Formula; Symmetry; Case; Method; Bulk modulus [GPa]
CsPbAs; P3m1, trigonal; -; r2SCAN+rVV10; 25
BaNdMo2O6; P4/mmm; -; DFT-PBE; 174
NiIr2; P4/mmm, tetragonal; -; DFT (r2SCAN); 324
Zr7Zn2Te2; C2/m, monoclinic; -; DFT (r2SCAN); 111
LaV2B6; Immm, orthorhombic; -; DFT (r2SCAN); 220
LiSc2TaC2; P63/mmc; no spin; DFT (r2SCAN); 73
Co2Be3Si; I4/mmm, tetragonal; -; DFT (r2SCAN); 192
EuIrGe; Pnma, orthorhombic; -; DFT (r2SCAN); 110
Ca2Pd2Ge; Fdd2, orthorhombic; -; DFT (r2SCAN); 66
VCr3; Fm-3m, cubic; -; DFT (r2SCAN); 115
PaF5; I4/m, tetragonal; -; r2SCAN+rVV10; 31
Ni2Be12C3; I4/mmm, tetragonal; -; DFT (r2SCAN); 183
GdRuGe; Pnma, orthorhombic; -; DFT (r2SCAN); 126
GdMg7; Im-3m, cubic; -; DFT-PBE; 36
Sc3Ru2Cu3Zn4; P4/mmm; no spin; DFT (r2SCAN); 121
Tl3Ag2CuTe3; P-62m; -; r2SCAN+rVV10; 37
CsRuNb2S3; Pm; -; r2SCAN+rVV10; 36
HfCo3B2; P6/mmm, hexagonal; -; DFT (r2SCAN); 273
ScPtP; F-43m, cubic; -; r2SCAN+rVV10; 143
CaCu(CO3)2; P-1, triclinic; -; DFT (r2SCAN); 83
NaMgPt2Zn4; P4/mmm, tetragonal; -; DFT (r2SCAN); 113
Ge3O4F4; P21/c, monoclinic; -; r2SCAN+rVV10; 81
AgIn3Sb2Te2; P-4m2, tetragonal; NSP calculation; r2SCAN+rVV10; 45
Mo2IrB2; Pnnm, orthorhombic; NSP calculation; DFT (r2SCAN); 326